Computed values

Calculations on Fe$_2$Pt$_3$Al intermetallic [P2$_1$/m, #11] with DFT-r2SCAN yield a formation energy of -0.60 eV/atom. Calculations on Zr$_3$Cd$_2$B$_4$ (zirconium cadmium boride) [P$\bar{3}$m1, #164] with r2SCAN+rVV10 yield a formation energy of -0.75 eV/atom. With DFT-r2SCAN, we obtain for LaPtAs (lanthanum platinum arsenide) [P6$_3$/mmc, #194] a formation energy of -1.47 eV/atom. Calculations on Al$_2$Ti$_8$SbN$_4$ [Pmm2, #25] (no spin) with DFT-r2SCAN yield a formation energy of -1.21 eV/atom.